| crystal | functional | remark | reaction energy for separately adsorbed reactants and products [eV] |
|---|---|---|---|
| dissociation step *CH3C(C)CHC(C)C → *CH3C(C)CHCC + *C on the (0001) facet of Ru | optB88-vdW//rev-vdW-DF2 | not checked against measurements | -0.23 |
| the reaction CH3CH2C(O)CHCHCHCHCH* + O* → CH3CH2C(O)CHCHCCHCH* + OH* on Mo(110) | r2SCAN+rVV10//rev-vdW-DF2 | not checked against measurements | 0.62 |